Calculated properties

We ran rev-vdW-DF2 on r2SCAN+rVV10 geometries on one Li atom on free-standing pristine monolayer 1T-HfSe2 (remark: the same calculation in r2SCAN+rVV10 missed its lab check; may not be converged) and found that its saddle-point energy for passing through, measured from the free-atom limit is 0.31 eV.

When single Li atom on freestanding 1H-NbS2 monolayer with an S divacancy formed by removing the top and bottom S atoms of one column is calculated with rev-vdW-DF2 (remark: the same calculation in r2SCAN+rVV10 missed its lab check), the saddle-point energy for passing through, measured from the free-atom limit is -0.76 eV, the energy of the penetration transition state referenced to bulk Li is 0.80 eV and the energy difference between the penetration transition state and an adatom on the pristine sheet, positive if the transition state is higher is 2.99 eV.

We ran rev-vdW-DF2 on r2SCAN+rVV10 geometries on one Zr atom on free-standing monolayer 1T-SnS2 with one S vacancy in the upper face (remark: the same calculation in r2SCAN+rVV10 missed its lab check; may not be converged; the highest hop lies on one face, not in the crossing) and found that its saddle-point energy for passing through, measured from the free-atom limit is -6.49 eV and its energy difference between the penetration transition state and an adatom on the pristine sheet, positive if the transition state is higher is 0.45 eV.

When one Ir atom on suspended single-layer 1H-MoS2 with a pair of neighbouring V_S in the upper face is calculated with r2SCAN+rVV10 (remark: this method missed its lab check; the highest hop lies on one face, not in the crossing), the saddle-point energy for passing through, measured from the free-atom limit is -2.15 eV, the energy of the penetration transition state referenced to bulk Ir is 5.43 eV and the energy difference between the penetration transition state and an adatom on the pristine sheet, positive if the transition state is higher is 1.05 eV.

When one V atom on suspended monolayer 1H-MoS2 where the two S atoms of one column are both exchanged for O is calculated with r2SCAN+rVV10 (remark: this method missed its lab check), the saddle-point energy for passing through, measured from the free-atom limit is 0.16 eV, the energy of the penetration transition state referenced to bulk V is 5.07 eV and the energy difference between the penetration transition state and an adatom on the pristine sheet, positive if the transition state is higher is 2.60 eV.

We ran HSE06+rVV10 on r2SCAN+rVV10 geometries on one Sn atom on free-standing monolayer 1H-MoS2 with two S vacancies, one in each face and as close as they can be (remark: the same calculation in r2SCAN+rVV10 missed its lab check; the top is a crossing of two electronic states) and found that its saddle-point energy for passing through, measured from the free-atom limit is -0.22 eV and its energy difference between the penetration transition state and an adatom on the pristine sheet, positive if the transition state is higher is 0.93 eV.

We ran rev-vdW-DF2 on r2SCAN+rVV10 geometries on one Rh atom on free-standing graphene with a six-atom hole (one ring) whose 6 rim atoms each carry one F (remark: the same calculation in r2SCAN+rVV10 missed its lab check) and found that its saddle-point energy for passing through, measured from the free-atom limit is -0.62 eV and its energy difference between the penetration transition state and an adatom on the pristine sheet, positive if the transition state is higher is 1.15 eV.

We ran HSE06+rVV10 on r2SCAN+rVV10 geometries on one Cr atom on a free-standing octahedral (1T) PtS2 monolayer missing one S atom from the upper face and a nearest S atom from the lower face (remark: the same calculation in r2SCAN+rVV10 missed its lab check; may not be converged; the empty opening is metastable; the highest hop lies on one face, not in the crossing) and found that its saddle-point energy for passing through, measured from the free-atom limit is -3.01 eV and its energy difference between the penetration transition state and an adatom on the pristine sheet, positive if the transition state is higher is -1.34 eV.

When one Pt atom on free-standing pristine monolayer 1T-HfS2 is calculated with HSE06+rVV10 on r2SCAN+rVV10 geometries (remark: the same calculation in r2SCAN+rVV10 missed its lab check; may not be converged), the saddle-point energy for passing through, measured from the free-atom limit is -1.99 eV.

When one Bi atom on free-standing monolayer 1H-WS2 with two neighbouring empty S columns is calculated with r2SCAN+rVV10 (remark: this method missed its lab check), the saddle-point energy for passing through, measured from the free-atom limit is 1.86 eV, the energy of the penetration transition state referenced to bulk Bi is 4.40 eV and the energy difference between the penetration transition state and an adatom on the pristine sheet, positive if the transition state is higher is 2.13 eV.

When single Nb atom on freestanding 1H-phase MoS2 monolayer with both S atoms removed from each of two neighbouring columns is calculated with rev-vdW-DF2 on r2SCAN+rVV10 geometries (remark: the same calculation in r2SCAN+rVV10 missed its lab check), the saddle-point energy for passing through, measured from the free-atom limit is -4.56 eV and the energy difference between the penetration transition state and an adatom on the pristine sheet, positive if the transition state is higher is -1.59 eV.

We ran r2SCAN+rVV10 on isolated Y atom on a suspended pristine InSe monolayer (remark: this method missed its lab check; may not be converged) and found that its saddle-point energy for passing through, measured from the free-atom limit is -2.07 eV and its energy of the penetration transition state referenced to bulk Y is 2.26 eV.